Within r2SCAN, Lu substituting for Sr in Sr2CaMoO6 (space group P21/c) (1 in 8) is found to have a M_tot per cell of 1 Bohr magnetons and a maximum site-projected spin moment of 0.228 Bohr magnetons.
Ca₂Pd₆Si (space group R3̄m) was studied in PBEsol, where its E_f equals -0.75 eV/atom.
Within r2SCAN+D3(BJ), TaW₃S₄Se₄ (space group Imm2) is found to have a unit-cell parameter a of 3.273 angstrom, a unit-cell parameter b of 25.41 angstrom and a cell parameter along the c axis of 5.663 angstrom.
Within r2SCAN+D3(BJ), a V(Cl)⁰ center in ThOHCl (space group R3̄m) (32-atom cell, from the pure elements) is found to have a defect formation energy of 4.62 eV.
Within HSE06, K2WO3S (space group P-1) is found to have a calculated maximum bandgap in the neighbourhood of the Fermi energy of 4.734 eV and a calculated electronic gap between occupied and empty levels of 4.734 eV.
Within r2SCAN, the ordered CoGa₀.₇₅Al₀.₂₅(110) surface (space group P4/mmm) (8.0 Å film) is found to have a surface energy γ of 1.84 J m⁻².
An Ag(Zn) center in ordered Hg₀.₈Zn₀.₂Se (space group I4̄m2) (1 in 5) was studied in HSE06 (remark: doubtful), where its M_tot per cell equals 0.250 Bohr magnetons and its maximum site-projected spin moment equals 0.028 Bohr magnetons.
Within r2SCAN+rVV10, Ca3SnGe5P6 (space group Cm) is found to have an average distance from Ge to its 3 nearest neighbors of 2.499 angstrom and an average distance from Sn to its 3 nearest neighbors of 2.661 angstrom.